Task: estimate the DFT (r2SCAN) result for an In atom (neighbours O at 2.11, 2.22, 2.27 and 2.42 Å; nearest metal Zn at 3.22 Å; 2.07 Å from the defect) with the most spin in its sphere at an O vacancy holding one H (charge 0; as H on metal; the missing O was bonded to 1 In, 1 Ga and 1 Zn; nearest metals Ga at 1.9 Å, Zn at 2.0 Å, In at 2.1 Å, In at 3.2 Å and In at 3.2 Å) in amorphous mixed oxide of indium, gallium and zinc in the atomic proportions 2:3:1 (remark: not checked against measurements; a learned potential made the glass; it may ionize in a larger cell; this method's Ga and In couplings were 30 to 70% too small in two measured radicals; the isotropic part lacks core polarization; this form is never the stable one in HSE06).
Answer: isotropic ¹¹⁵In HFCC 7667 MHz, A_min(¹¹⁵In) (hyperfine principal value of smallest magnitude) 7598 MHz, intermediate-magnitude principal value of the ¹¹⁵In hyperfine tensor 7600 MHz and principal value of A(¹¹⁵In) with the largest magnitude 7802 MHz

Task: estimate the HSE06 on r2SCAN geometries result for an In atom (neighbours O at 2.03, 2.19, 2.32, 2.34 and 2.37 Å; nearest metal Ga at 3.19 Å; 1.83 Å from the defect) at an O vacancy (charge +1; the missing O was bonded to 1 In and 2 Ga; nearest metals Ga at 1.6 Å, In at 1.8 Å, Ga at 2.6 Å, Ga at 3.3 Å and In at 3.4 Å) in amorphous In-Ga-O with In:Ga = 1:2 (remark: not checked against measurements; a learned potential made the glass; this method's Ga and In couplings were 30 to 70% too small in two measured radicals; the isotropic part lacks core polarization; this form is never the stable one in HSE06).
Answer: isotropic ¹¹⁵In HFCC 1220 MHz, A_min(¹¹⁵In) (hyperfine principal value of smallest magnitude) 1160 MHz, intermediate-magnitude principal value of the ¹¹⁵In hyperfine tensor 1165 MHz and principal value of A(¹¹⁵In) with the largest magnitude 1335 MHz

Q: What does HSE06 on r2SCAN geometries give for an In atom (neighbours O at 2.04, 2.11, 2.16 and 2.51 Å; nearest metal Zn at 3.05 Å; 1.94 Å from the defect) with the most spin in its sphere at an O vacancy with one H 4.1 Å away (charge 0; as H on metal; the missing O was bonded to 2 In and 1 Zn; the metals nearest to the vacant site are In at 1.8 Å, In at 1.9 Å, Zn at 2.2 Å, Zn at 2.5 Å and In at 3.5 Å) in low-density amorphous structure of InGaZnO4 at 5.24 grams per cubic centimetre (remark: not checked against measurements; a learned potential made the glass; this method's Ga and In couplings were 30 to 70% too small in two measured radicals; the isotropic part lacks core polarization; this form is never the stable one in HSE06)?
A: The isotropic ¹¹⁵In HFCC is 2823 MHz, the A_min(¹¹⁵In) (hyperfine principal value of smallest magnitude) is 2742 MHz, the intermediate-magnitude principal value of the ¹¹⁵In hyperfine tensor is 2746 MHz and the principal value of A(¹¹⁵In) with the largest magnitude is 2981 MHz.

Task: estimate the LAK on r2SCAN geometries result for an In atom (neighbours O at 2.07, 2.08, 2.10 and 2.13 Å; nearest metal Zn at 3.12 Å; 2.37 Å from the defect) at an O vacancy with one H 2.4 Å away (charge 0; as H on metal; the missing O was bonded to 2 In and 1 Zn; the metals nearest to the vacant site are In at 1.8 Å, Zn at 1.8 Å, In at 2.4 Å, In at 3.1 Å and Zn at 3.7 Å) in amorphous In-Zn oxide (In:Zn = 1:2) (remark: not checked against measurements; a learned potential made the glass; the isotropic part lacks core polarization; this form is never the stable one in HSE06).
Answer: isotropic ¹¹⁵In HFCC 23.2 MHz, A_min(¹¹⁵In) (hyperfine principal value of smallest magnitude) 20.4 MHz, intermediate-magnitude principal value of the ¹¹⁵In hyperfine tensor 20.8 MHz and principal value of A(¹¹⁵In) with the largest magnitude 28.3 MHz

Task: estimate the LAK on r2SCAN geometries result for an In atom (neighbours O at 2.06, 2.12, 2.18 and 2.27 Å; nearest metal Zn at 2.75 Å; 2.03 Å from the defect) with the most spin in its sphere at an O vacancy holding one H (charge 0; as H on metal; the missing O was bonded to 2 In and 2 Zn; nearest metals Zn at 1.9 Å, In at 2.0 Å, In at 2.0 Å, Zn at 2.3 Å and Zn at 3.1 Å) in amorphous In-Ga-Zn oxide (In:Ga:Zn = 5:1:6) (remark: not checked against measurements; a learned potential made the glass; it may ionize in a larger cell; the isotropic part lacks core polarization; this form is never the stable one in HSE06).
Answer: isotropic ¹¹⁵In HFCC 2450 MHz, A_min(¹¹⁵In) (hyperfine principal value of smallest magnitude) 2372 MHz, intermediate-magnitude principal value of the ¹¹⁵In hyperfine tensor 2378 MHz and principal value of A(¹¹⁵In) with the largest magnitude 2599 MHz

Task: estimate the LAK on r2SCAN geometries result for an In atom (neighbours O at 2.16, 2.20, 2.21, 2.24, 2.32 and 2.34 Å; nearest metal Ga at 3.06 Å; 2.68 Å from the defect) at an O vacancy with one H 3.7 Å away (charge 0; as H on metal; the missing O was bonded to 1 In and 2 Ga; the metals nearest to the vacant site are In at 1.7 Å, Ga at 1.8 Å, In at 2.7 Å, Ga at 2.8 Å and Ga at 3.2 Å) in amorphous mixed oxide of indium, gallium and zinc in the atomic proportions 1:2:1 (remark: not checked against measurements; a learned potential made the glass; it may ionize in a larger cell; the isotropic part lacks core polarization; this form is never the stable one in HSE06).
Answer: isotropic ¹¹⁵In HFCC 125 MHz, A_min(¹¹⁵In) (hyperfine principal value of smallest magnitude) 124 MHz, intermediate-magnitude principal value of the ¹¹⁵In hyperfine tensor 125 MHz and principal value of A(¹¹⁵In) with the largest magnitude 126 MHz

Task: estimate the HSE06 on r2SCAN geometries result for an In atom (neighbours O at 2.09, 2.14, 2.14, 2.18, 2.19 and 2.47 Å; nearest metal In at 3.24 Å; 4.74 Å from the defect) at an O vacancy with one H 3.4 Å away (charge 0; as H on metal; the missing O was bonded to 2 In and 1 Ga; the metals nearest to the vacant site are In at 2.0 Å, In at 2.1 Å, In at 3.4 Å, In at 3.5 Å and In at 3.7 Å) in amorphous In-Ga-O with In:Ga = 3:1 (remark: not checked against measurements; a learned potential made the glass; this method's Ga and In couplings were 30 to 70% too small in two measured radicals; the isotropic part lacks core polarization; this form is never the stable one in HSE06).
Answer: isotropic ¹¹⁵In HFCC 48.5 MHz, A_min(¹¹⁵In) (hyperfine principal value of smallest magnitude) 45.3 MHz, intermediate-magnitude principal value of the ¹¹⁵In hyperfine tensor 45.9 MHz and principal value of A(¹¹⁵In) with the largest magnitude 54.2 MHz

Task: estimate the HSE06 on r2SCAN geometries result for an In atom (neighbours O at 2.05, 2.09, 2.13, 2.18, 2.30 and 2.36 Å; nearest metal Ga at 2.99 Å; 2.71 Å from the defect) at an O vacancy with one H 3.1 Å away (charge 0; as a hydroxyl; the missing O was bonded to 1 In and 2 Ga; the metals nearest to the vacant site are Ga at 1.5 Å, Ga at 1.5 Å, Ga at 3.0 Å, In at 3.0 Å and In at 3.4 Å) in amorphous In-Ga oxide (In:Ga = 1:5) (remark: not checked against measurements; a learned potential made the glass; this method's Ga and In couplings were 30 to 70% too small in two measured radicals; the isotropic part lacks core polarization; this form is never the stable one in HSE06).
Answer: isotropic ¹¹⁵In HFCC 44.2 MHz, A_min(¹¹⁵In) (hyperfine principal value of smallest magnitude) 42.7 MHz, intermediate-magnitude principal value of the ¹¹⁵In hyperfine tensor 43.1 MHz and principal value of A(¹¹⁵In) with the largest magnitude 46.8 MHz

Q: What does HSE06 on r2SCAN geometries give for an In atom (neighbours O at 2.09, 2.10, 2.11, 2.23 and 2.38 Å; nearest metal In at 3.33 Å; 7.32 Å from the defect) at an O vacancy holding one H (charge 0; as H on metal; the missing O was bonded to 3 In; nearest metals In at 2.1 Å, In at 2.2 Å, In at 2.3 Å, Ga at 3.0 Å and Zn at 3.4 Å) in amorphous mixed oxide of indium, gallium and zinc in the atomic proportions 4:2:3 (remark: not checked against measurements; a learned potential made the glass; it may ionize in a larger cell; this method's Ga and In couplings were 30 to 70% too small in two measured radicals; the isotropic part lacks core polarization; this form is never the stable one in HSE06)?
A: The isotropic ¹¹⁵In HFCC is 69.0 MHz, the A_min(¹¹⁵In) (hyperfine principal value of smallest magnitude) is 69.0 MHz, the intermediate-magnitude principal value of the ¹¹⁵In hyperfine tensor is 69.0 MHz and the principal value of A(¹¹⁵In) with the largest magnitude is 70.0 MHz.

Task: estimate the DFT (r2SCAN) result for an In atom (neighbours O at 2.12, 2.13, 2.14, 2.17 and 2.17 Å; nearest metal Zn at 2.97 Å; 5.96 Å from the defect) at an O vacancy holding one H (charge 0; as H on metal; the missing O was bonded to 1 In and 3 Zn; nearest metals Zn at 1.8 Å, Zn at 2.3 Å, Zn at 2.3 Å, In at 3.1 Å and Zn at 3.6 Å) in amorphous mixed oxide of indium, gallium and zinc in the atomic proportions 2:1:2 (remark: not checked against measurements; a learned potential made the glass; this method's Ga and In couplings were 30 to 70% too small in two measured radicals; the isotropic part lacks core polarization; this form is never the stable one in HSE06).
Answer: isotropic ¹¹⁵In HFCC 73.4 MHz, A_min(¹¹⁵In) (hyperfine principal value of smallest magnitude) 70.0 MHz, intermediate-magnitude principal value of the ¹¹⁵In hyperfine tensor 70.8 MHz and principal value of A(¹¹⁵In) with the largest magnitude 79.3 MHz

Q: What does LAK on r2SCAN geometries give for an In atom (neighbours O at 2.16, 2.16, 2.18, 2.19, 2.27 and 2.42 Å; nearest metal In at 3.22 Å; 6.21 Å from the defect) at an O vacancy holding one H (charge 0; as H on metal; the missing O was bonded to 2 In and 1 Ga; nearest metals Ga at 2.1 Å, In at 2.4 Å, In at 2.8 Å, In at 3.2 Å and In at 3.5 Å) in amorphous In-Ga-Zn oxide (In:Ga:Zn = 10:1:1) (remark: not checked against measurements; a learned potential made the glass; it may ionize in a larger cell; the isotropic part lacks core polarization; this form is never the stable one in HSE06)?
A: The isotropic ¹¹⁵In HFCC is 86.0 MHz, the A_min(¹¹⁵In) (hyperfine principal value of smallest magnitude) is 84.0 MHz, the intermediate-magnitude principal value of the ¹¹⁵In hyperfine tensor is 84.0 MHz and the principal value of A(¹¹⁵In) with the largest magnitude is 92.0 MHz.

Q: What does DFT (r2SCAN) give for an In atom (neighbours O at 2.03, 2.19, 2.24, 2.31 and 2.39 Å; nearest metal Ga at 3.26 Å; 1.79 Å from the defect) at an O vacancy with one H 4.0 Å away (charge 0; as H on metal; the missing O was bonded to 3 In and 1 Ga; the metals nearest to the vacant site are In at 1.8 Å, In at 1.9 Å, In at 2.5 Å, In at 3.3 Å and In at 3.4 Å) in amorphous In-Ga-Zn oxide (In:Ga:Zn = 4:1:1) (remark: not checked against measurements; a learned potential made the glass; it may ionize in a larger cell; this method's Ga and In couplings were 30 to 70% too small in two measured radicals; the isotropic part lacks core polarization; this form is never the stable one in HSE06)?
A: The isotropic ¹¹⁵In HFCC is 1588 MHz, the A_min(¹¹⁵In) (hyperfine principal value of smallest magnitude) is 1541 MHz, the intermediate-magnitude principal value of the ¹¹⁵In hyperfine tensor is 1546 MHz and the principal value of A(¹¹⁵In) with the largest magnitude is 1677 MHz.

Task: estimate the DFT (r2SCAN) result for an In atom (neighbours O at 2.13, 2.14, 2.19 and 2.22 Å; nearest metal Zn at 3.23 Å; 2.28 Å from the defect) with the most spin in its sphere at an O vacancy holding one H (charge 0; as H on metal; the missing O was bonded to 3 In and 1 Zn; nearest metals Zn at 2.3 Å, In at 2.3 Å, In at 2.3 Å, In at 2.6 Å and In at 3.0 Å) in amorphous mixed oxide of indium, gallium and zinc in the atomic proportions 1:3:6 (remark: not checked against measurements; a learned potential made the glass; it may ionize in a larger cell; this method's Ga and In couplings were 30 to 70% too small in two measured radicals; the isotropic part lacks core polarization; this form is never the stable one in HSE06).
Answer: isotropic ¹¹⁵In HFCC 4517 MHz, A_min(¹¹⁵In) (hyperfine principal value of smallest magnitude) 4487 MHz, intermediate-magnitude principal value of the ¹¹⁵In hyperfine tensor 4490 MHz and principal value of A(¹¹⁵In) with the largest magnitude 4573 MHz

Q: What does LAK on r2SCAN geometries give for an In atom (neighbours O at 2.09, 2.11, 2.11 and 2.14 Å; H at 1.99 Å; nearest metal In at 3.14 Å; 1.99 Å from the defect) at an O vacancy holding one H (charge 0; as H on metal; the missing O was bonded to 1 In and 2 Ga; nearest metals In at 2.1 Å, Ga at 2.1 Å, Ga at 2.2 Å, Ga at 3.1 Å and In at 3.4 Å) in amorphous In-Ga oxide (In:Ga = 1:1) (remark: not checked against measurements; a learned potential made the glass; the isotropic part lacks core polarization; this form is never the stable one in HSE06)?
A: The isotropic ¹¹⁵In HFCC is 63.0 MHz, the A_min(¹¹⁵In) (hyperfine principal value of smallest magnitude) is 56.0 MHz, the intermediate-magnitude principal value of the ¹¹⁵In hyperfine tensor is 57.0 MHz and the principal value of A(¹¹⁵In) with the largest magnitude is 76.0 MHz.

Q: What does DFT (r2SCAN) give for an In atom (neighbours O at 2.05, 2.08 and 2.13 Å; nearest metal Zn at 3.13 Å; 3.08 Å from the defect) with the most spin in its sphere at an O vacancy holding one H (charge 0; as H on metal; the missing O was bonded to 2 In and 2 Zn; nearest metals Zn at 1.8 Å, Zn at 2.1 Å, In at 2.5 Å, In at 2.8 Å and In at 3.1 Å) in amorphous In-Zn oxide (In:Zn = 2:1) (remark: not checked against measurements; a learned potential made the glass; it may ionize in a larger cell; this method's Ga and In couplings were 30 to 70% too small in two measured radicals; the isotropic part lacks core polarization; this form is never the stable one in HSE06)?
A: The isotropic ¹¹⁵In HFCC is 3968 MHz, the A_min(¹¹⁵In) (hyperfine principal value of smallest magnitude) is 3889 MHz, the intermediate-magnitude principal value of the ¹¹⁵In hyperfine tensor is 3891 MHz and the principal value of A(¹¹⁵In) with the largest magnitude is 4124 MHz.

Q: What does HSE06 on r2SCAN geometries give for an In atom (neighbours O at 2.01, 2.03, 2.24 and 2.43 Å; nearest metal In at 2.99 Å; 3.12 Å from the defect) with the most spin in its sphere at an O vacancy holding one H (charge 0; as H on metal; the missing O was bonded to 3 In; nearest metals In at 2.1 Å, In at 2.1 Å, In at 2.2 Å, In at 3.1 Å and Zn at 3.5 Å) in amorphous In-Zn-O with In:Zn = 5:1 (remark: not checked against measurements; a learned potential made the glass; the structure isn't a minimum in HSE06; it may ionize in a larger cell; this method's Ga and In couplings were 30 to 70% too small in two measured radicals; the isotropic part lacks core polarization; this form is never the stable one in HSE06)?
A: The isotropic ¹¹⁵In HFCC is 2948 MHz, the A_min(¹¹⁵In) (hyperfine principal value of smallest magnitude) is 2854 MHz, the intermediate-magnitude principal value of the ¹¹⁵In hyperfine tensor is 2858 MHz and the principal value of A(¹¹⁵In) with the largest magnitude is 3132 MHz.

Task: estimate the HSE06 on r2SCAN geometries result for an In atom (neighbours O at 2.14, 2.17, 2.18, 2.24 and 2.27 Å; H at 1.93 Å; nearest metal Zn at 3.19 Å; 1.93 Å from the defect) at an O vacancy with one H 2.2 Å away (charge 0; as H on metal; the missing O was bonded to 2 In and 1 Ga; the metals nearest to the vacant site are Ga at 1.7 Å, In at 2.0 Å, In at 2.4 Å, Ga at 3.4 Å and Zn at 3.5 Å) in amorphous mixed oxide of indium, gallium and zinc in the atomic proportions 3:1:2 (remark: not checked against measurements; a learned potential made the glass; this method's Ga and In couplings were 30 to 70% too small in two measured radicals; the isotropic part lacks core polarization; this form is never the stable one in HSE06).
Answer: isotropic ¹¹⁵In HFCC 262 MHz, A_min(¹¹⁵In) (hyperfine principal value of smallest magnitude) 244 MHz, intermediate-magnitude principal value of the ¹¹⁵In hyperfine tensor 246 MHz and principal value of A(¹¹⁵In) with the largest magnitude 294 MHz

Task: estimate the HSE06 on r2SCAN geometries result for an In atom (neighbours O at 2.08, 2.19, 2.22, 2.23, 2.25 and 2.61 Å; nearest metal Ga at 3.09 Å; 3.42 Å from the defect) at an O vacancy with one H 2.7 Å away (charge 0; as H on metal; the missing O was bonded to 2 In and 2 Ga; the metals nearest to the vacant site are In at 1.9 Å, Ga at 2.1 Å, In at 2.2 Å, Ga at 2.5 Å and Ga at 3.6 Å) in amorphous In-Ga-O with In:Ga = 2:1 (remark: not checked against measurements; a learned potential made the glass; this method's Ga and In couplings were 30 to 70% too small in two measured radicals; the isotropic part lacks core polarization; this form is never the stable one in HSE06).
Answer: isotropic ¹¹⁵In HFCC 54.9 MHz, A_min(¹¹⁵In) (hyperfine principal value of smallest magnitude) 53.0 MHz, intermediate-magnitude principal value of the ¹¹⁵In hyperfine tensor 53.2 MHz and principal value of A(¹¹⁵In) with the largest magnitude 58.6 MHz